Computed values

r2SCAN with spin–orbit coupling predicts that SrIn₂Si₂O₈ [P2₁/c, monoclinic] has a valence-band spin splitting of 0.00 meV, a k-linear spin-splitting coefficient of the valence band of 0.00 eV Å, a spin splitting of the conduction band of 0.00 meV and a CB spin-splitting coefficient α of 0.00 eV Å.
r²SCAN predicts that SrCa₂ [P3̄m1, trigonal] has a Drude plasma energy ħΩ_p of 3.47 eV, a root-mean-square Fermi velocity of 4.71 ×10⁵ m/s, a bulk resistivity × electron mean free path of 21.0 ×10⁻¹⁶ Ω m², an ωp,min of 3.38 eV, a max. plasma freq. of 3.51 eV and a ρλ along the most favorable axis of 19.6 ×10⁻¹⁶ Ω m².